| formula | space group | functional | remark | highest Γ-point phonon frequency [cm⁻¹] |
|---|---|---|---|---|
| Sr3Ga2O6 | I4/mmm | r2SCAN | without LO-TO splitting | 652 |